Simulation summary

## Na<sub>2</sub>RaCoV<sub>2</sub>O<sub>8</sub> (No. 147)
r2SCAN+U results
electron density of states mass: 2.1 m_e
effective density of conduction states at 300 K: 7.6e+19 per cm³
distance to the next conduction band of its spin: 0.43 eV
distance to the conduction bottom of the other spin: 0.43 eV
hole mass: 4.0 m_e
hole density of states mass: 2.6 m_e

## Ba<sub>3</sub>SrPu<sub>2</sub>O<sub>9</sub> (No. 12)
r2SCAN results
electron density of states mass: 10 m_e
effective density of conduction states at 300 K: 8.5e+20 per cm³
distance to the next conduction band of its spin: 0.01 eV
distance to the conduction bottom of the other spin: 0.38 eV
hole mass: 3.7 m_e
hole density of states mass: 3.7 m_e